formula, space group, system, theory, remark, result
MgCu4Te2Se3, No. 1, -, HSE06, -, calculated band gap 0.00 eV
FePd2Pt, P4/mmm, -, HSE12, -, "electronic density of states near the Fermi level (within about 0.4 eV) 0.349 states/eV per atom; electron spin polarization in an energy window around EF -39.97 %; frequency of the highest optical mode at Γ in the computed cell 251.3 cm-1; highest spin moment of any atom 3.905 Bohr magnetons; energy of mixing ΔE_mix (reference states: FePt3 and FePd3, both in space group Pm-3m) 1.631 meV atom⁻¹"
LaYFe2Ge2Si4, No. 38, -, GAM, -, enthalpy of formation -0.37 eV per atom
CdZn2Se3, No. 156, P = 3 GPa, Stillinger-Weber (force field), without LO-TO splitting, highest phonon wavenumber at q = 0 (without LO–TO splitting) 340 cm-1
Ni4CuAgAl2, Cmmm, -, GGA-PBEsol, -, B0 179 GPa
Pd2PtSe6, No. 148, -, rVV10, -, calculated band gap 0.00 eV
PbCdSn2Sb4, No. 82, -, rSCAN, doubtful: it includes the strain energy of another functional's geometry, enthalpy of formation 0.05 eV per atom
CuScTe2, R3m, -, HSE06, without LO-TO splitting, highest phonon wavenumber at q = 0 (without LO–TO splitting) 295 cm-1
CaGeP2, No. 122, -, M11, -, calculated band gap 5.27 eV
ordered CdS0.4Te0.6, No. 44, -, r2SCANh, -, calculated minimum direct energy gap 1.276 eV
Ta4N3, No. 139, +0.8% [001] uniaxial strain, r²SCAN, -, electronic density of states near the Fermi level (within about 0.2 eV) 0.271 states/eV per atom; total energy per atom referenced to zero strain 1.308 meV atom⁻¹; stress along the uniaxial loading direction (positive for tension) 4.308 GPa
BiP3S6, P21/m, -, PET-MAD-S 1.6+D3(BJ) (machine-learned potential), -, frequency of the highest optical mode at Γ in the computed cell 500.4 cm-1